Ti2Pt2NiCuAl2 in P-4m2 by PBEsol → density of states N(E) averaged over approximately E$_F$ ± 0.2 eV 0.645 states/eV per atom
LaRhPb$_3$ in I4mm, no. 107 by LDA → density of states N(E) averaged over approximately E$_F$ ± 0.2 eV 0.381 states/eV per atom
Ta$_3$Mo$_3$Sb$_2$ in R32, no. 155, on the lattice of V3Mo3Sb2 by r²SCAN+SOC → density of states N(E) averaged over approximately E$_F$ ± 0.2 eV 0.437 states/eV per atom
FeNiP in P4/nmm by HSE06 (remark: doubtful) → density of states N(E) averaged over approximately E$_F$ ± 0.2 eV 0.240 states/eV per atom, spin polarization P close to the Fermi level 46.27 %, largest local spin magnetic moment μ$_{spin}$ 2.326 μ_B
TiMo in Amm2 by r2SCAN → density of states N(E) averaged over approximately E$_F$ ± 0.2 eV 1.017 states/eV per atom
ordered YNiGe$_{0.5}$Si$_{0.5}$ in P$\bar{6}$m2, no. 187 by LDA → density of states N(E) averaged over approximately E$_F$ ± 0.2 eV 0.941 states/eV per atom, Voigt–Reuss–Hill shear modulus 43.83 GPa, VRH Young's modulus 116.3 GPa, c$_{11}$ 216.5 GPa, c$_{12}$ 109.5 GPa, c$_{13}$ 102.0 GPa
CaAg$_4$P$_2$ in Cmmm, no. 65, +1.6% biaxial strain in the (001) plane by r2SCAN → density of states N(E) averaged over approximately E$_F$ ± 0.2 eV 0.250 states/eV per atom, elastic strain energy 3.630 meV per atom, average in-plane stress (tensile positive) 1.889 GPa
FePdCu2 in P4mm by WC → density of states N(E) averaged over approximately E$_F$ ± 0.2 eV 0.598 states/eV per atom, average band velocity magnitude at E$_F$ 4.265 10⁵ m/s, spin polarization P close to the Fermi level -45.27 %, largest local spin magnetic moment μ$_{spin}$ 2.836 μ_B
MgIr$_3$ in Imm2, no. 44, at 3 GPa by PBEsol+SOC → density of states N(E) averaged over approximately E$_F$ ± 0.2 eV 0.522 states/eV per atom, average band velocity magnitude at E$_F$ 4.792 10⁵ m/s
GdIr in P6$_3$/mmc, no. 194 by PBEsol+U → density of states N(E) averaged over approximately E$_F$ ± 0.2 eV 0.897 states/eV per atom, average band velocity magnitude at E$_F$ 3.590 10⁵ m/s, spin polarization P close to the Fermi level 2.90 %, largest local spin magnetic moment μ$_{spin}$ 6.936 μ_B
MgPdGa in I4mm, no. 107 by SCAN+rVV10 → density of states N(E) averaged over approximately E$_F$ ± 0.2 eV 0.270 states/eV per atom, average band velocity magnitude at E$_F$ 8.940 10⁵ m/s
RuW$_2$C$_2$N in Amm2, no. 38 by LAK → density of states N(E) averaged over approximately E$_F$ ± 0.2 eV 0.289 states/eV per atom
Co$_8$N in Fm$\bar{3}$m, no. 225 by HSE06 (remark: doubtful: the cells may be in different spin or electronic states, so their differences needn't come from the stated change) → density of states N(E) averaged over approximately E$_F$ ± 0.2 eV 0.418 states/eV per atom, spin polarization P close to the Fermi level -35.69 %, largest local spin magnetic moment μ$_{spin}$ 1.991 μ_B
CuSc$_2$O in R3m, no. 160, +3% biaxial strain in the (0001) plane by r²SCAN-L → density of states N(E) averaged over approximately E$_F$ ± 0.2 eV 0.702 states/eV per atom, average band velocity magnitude at E$_F$ 2.260 10⁵ m/s, elastic strain energy 13.62 meV per atom, average in-plane stress (tensile positive) 5.135 GPa
BaCaIrAgN in Imma, no. 74, +0.5% biaxial strain in the (001) plane by r2SCAN → density of states N(E) averaged over approximately E$_F$ ± 0.2 eV 0.403 states/eV per atom, elastic strain energy 0.696 meV per atom, average in-plane stress (tensile positive) 0.990 GPa
CoNiAgIr in Pmm2, no. 25, -1% uniaxial strain along [010] by PBEsol → density of states N(E) averaged over approximately E$_F$ ± 0.2 eV 1.409 states/eV per atom, average band velocity magnitude at E$_F$ 2.042 10⁵ m/s, spin polarization P close to the Fermi level -35.16 %, largest local spin magnetic moment μ$_{spin}$ 1.627 μ_B, elastic strain energy 1.244 meV per atom, σ$_{uniaxial}$ (tensile > 0) -2.660 GPa
L12 TaCo3 in Pm-3m, +1.5% biaxial strain in the (001) plane by PBEsol → density of states N(E) averaged over approximately E$_F$ ± 0.2 eV 1.021 states/eV per atom, average band velocity magnitude at E$_F$ 2.477 10⁵ m/s, elastic strain energy 6.593 meV per atom, average in-plane stress (tensile positive) 5.857 GPa
Eu3MgSe2Te2 in R3m by r2SCAN → density of states N(E) averaged over approximately E$_F$ ± 0.2 eV 1.343 states/eV per atom, spin polarization P close to the Fermi level 99.86 %, largest local spin magnetic moment μ$_{spin}$ 6.569 μ_B
AgTi$_4$ in I4/mmm, no. 139, +3% shear strain between [100] and [001] by HSE06 → density of states N(E) averaged over approximately E$_F$ ± 0.2 eV 0.858 states/eV per atom, elastic strain energy 4.531 meV per atom, σ$_{shear}$ 2.748 GPa
YZn$_3$Ru$_2$ in Cmmm, no. 65 by r2SCAN → density of states N(E) averaged over approximately E$_F$ ± 0.2 eV 0.646 states/eV per atom
MoW$_2$ in Cmme, no. 67 by BLYP → density of states N(E) averaged over approximately E$_F$ ± 0.2 eV 0.555 states/eV per atom
IrAuIn$_2$ in Fm$\bar{3}$m, no. 225 by PBEsol+SOC → density of states N(E) averaged over approximately E$_F$ ± 0.2 eV 0.449 states/eV per atom, average band velocity magnitude at E$_F$ 7.571 10⁵ m/s
Ba$_2$AlAu in Amm2, no. 38 by mBEEF → density of states N(E) averaged over approximately E$_F$ ± 0.2 eV 0.683 states/eV per atom, average band velocity magnitude at E$_F$ 3.352 10⁵ m/s
Ta2Ti2CN3 in P3m1 by SCAN → density of states N(E) averaged over approximately E$_F$ ± 0.2 eV 0.355 states/eV per atom, spin polarization P close to the Fermi level 31.41 %, largest local spin magnetic moment μ$_{spin}$ 0.682 μ_B